Computed values

AgGaSSe (Cc, No. 9), (010)-oriented surface, 12.3 Å thick film by PET-MAD-S 1.6 (machine-learned potential) => surface formation energy 0.39 J/m^2